Calculated properties

compound	symmetry	functional	result
tetragonal GaNi$_{12}$As$_3$	P4/mmm, #123	DFT-r2SCAN	mean Bader basin volume (Ni) 10.5 Å³; mean Bader basin volume (Ga) 11.1 Å³; mean Bader basin volume (As) 13.8 Å³
hexagonal GaCr$_4$GeC$_2$	P$\bar{6}$m2, #187	DFT-r2SCAN	mean Bader basin volume (Cr) 9.5 Å³; mean Bader basin volume (Ga) 17.9 Å³; mean Bader basin volume (Ge) 18.5 Å³; mean Bader basin volume (C) 10.2 Å³
Ag2Cu2F5	Imma	r²SCAN+U	mean Bader basin volume (Ag) 17.6 Å³; mean Bader basin volume (Cu) 10.4 Å³; mean Bader basin volume (F) 11.7 Å³
monoclinic BiBO$_3$	P2/c, #13	DFT-r2SCAN	mean Bader basin volume (Bi) 18.5 Å³; mean Bader basin volume (B) 1.6 Å³; mean Bader basin volume (O) 14.9 Å³
orthorhombic ZnTi$_2$B$_2$	Cmmm, #65	DFT-r2SCAN	mean Bader basin volume (Ti) 9.5 Å³; mean Bader basin volume (Zn) 16.6 Å³; mean Bader basin volume (B) 10.0 Å³
tetragonal Ga$_5$PtRu$_4$	P4/mmm, #123	DFT-r2SCAN	mean Bader basin volume (Ru) 16.2 Å³; mean Bader basin volume (Pt) 18.6 Å³; mean Bader basin volume (Ga) 10.7 Å³
tetragonal Zn$_3$Pt$_4$Sc	I4/mmm, #139	DFT-r2SCAN	mean Bader basin volume (Sc) 9.2 Å³; mean Bader basin volume (Pt) 19.4 Å³; mean Bader basin volume (Zn) 10.7 Å³
rhombohedral Zn$_7$Ag$_2$La$_3$	R$\bar{3}$m, #166	DFT-r2SCAN	mean Bader basin volume (La) 23.4 Å³; mean Bader basin volume (Ag) 20.4 Å³; mean Bader basin volume (Zn) 18.5 Å³